Computed values

* Ni deposited on a-HfSiO4: r2SCAN with HSE06 band edges (remark: a learned potential made the glass; doubtful) Schottky barrier height for holes 4.32 eV